Calculated properties

| Crystal | Space group | System | Method | Closest S-Ti contact [Å] | Closest S-N contact [Å] | Offset of the sulfur atom from the closest occupied titanium site (perfect-crystal position) [Å] | S displacement from the center of the nearest N vacancy [Å] |
|---|---|---|---|---|---|---|---|
| tetragonal Ti2N | P42/mnm, tetragonal | diffusion of interstitial S, at the rate-limiting saddle point for three-dimensional migration, S adjacent to 6 Ti and 1 N, host N shifted off the lattice sites, while at equilibrium S replaces one N and pushes it out | r2SCAN meta-GGA | 2.17 | 2.80 | 1.66 | 2.2 |